Simulation summary

Q: What does DFT-PBE give for CoCu (P4/mmm) (1/1 superlattice)?
A: The density of states within about 0.4 eV of the Fermi energy is 1.048 states/eV per atom, the spin polarization near the Fermi level is -68.10 %, the highest spin moment of any atom is 1.707 Bohr magnetons, the Drude plasma energy ħω_p averaged over directions is 6.356 eV, the ωp (basal plane) is 6.324 eV and the ħω_p,c is 6.419 eV.

Q: What does PW91 give for NiAs-type molybdenum mononitride?
A: The ΔHf is -0.46 eV atom⁻¹.
Measurements on MoN (phase not stated) find a formation enthalpy of -17 kcal/mol.

Q: What does DFT-r2SCAN give for a sheet of MnS2 (two layers, parallel, S over Mn)?
A: The CBM depth below vacuum is 5.59 eV.

Q: What does DFT (LDA) give for HfZr2MoC2N2 (Cm) (1 + 1 superlattice)?
A: The density of states within about 0.4 eV of the Fermi energy is 0.450 states/eV per atom.

Task: estimate the PET-MAD-S 1.6 (machine-learned potential) result for LiAl3 (I4/mmm).
Answer: ΔHf -0.06 eV atom⁻¹

Task: estimate the DFT-PBE result for CoPtGeSi (P4mm).
Answer: atomic volume 14.0 Å³/atom

Task: estimate the rev-vdW-DF2 result for a sheet of cobalt(II) bromide (bilayer, parallel stacking, Br over Br) (remark: doubtful: the gap is so narrow that the bands may be crossed or inverted).
Answer: computed bandgap energy 0.07 eV

Q: What does DFT-PBEsol give for MgZnSn2Se4 (Pm) (1/1 superlattice)?
A: The directionally averaged hole effective mass (harmonic mean) is 0.482 m₀.

Task: estimate the DFT-PBEsol result for Fe2Co2PdPtNi2 (Pmmm) (2/2 superlattice).
Answer: density of states within about 0.4 eV of the Fermi energy 0.830 states/eV per atom, spin polarization near the Fermi level -47.95 % and highest spin moment of any atom 2.855 Bohr magnetons

Task: estimate the PBE+D3(BJ) result for a sheet of tungsten disulfide.
Answer: computed Eg (direct) 1.921 eV

Q: What does DFT (LDA) give for a sheet of tin ditelluride (two monolayers stacked with a 180° twist, tellurium above tin) (remark: doubtful)?
A: The density of states within about 0.2 eV of the Fermi energy is 0.531 states/eV per atom.

Q: What does DFT-PBEsol give for In3PSb2 (P3m1)?
A: The ρ_calc is 5.447 g/cm³, the average distance from each atom to its closest neighbor is 2.682 Å, the lattice constant a is 4.459 Å, the unit-cell edge length c is 10.96 Å and the avg. distance from P to its 4 NNs is 2.638 Å.

Task: estimate the WC result for Zn4SSe2Te (I-42m).
Answer: computed bandgap energy 1.06 eV

Task: estimate the r²SCAN+D3(BJ) result for a sheet of tin diselenide (bilayer, 180° twist, Se on top of Se).
Answer: lattice constant a 3.817 Å, average distance from each atom to its closest neighbor 2.711 Å, out-of-plane distance between the outermost atoms 10.19 Å and spacing d between monolayer centers in the bilayer 7.033 Å

Q: What does DFT-PBEsol give for CdHgS2 (Pmn21)?
A: The computed bandgap energy is 0.21 eV.

Task: estimate the DFT (LDA) result for WMoSe2S2 (P-6m2) (4/4 superlattice).
Answer: atomic volume 18.2 Å³/atom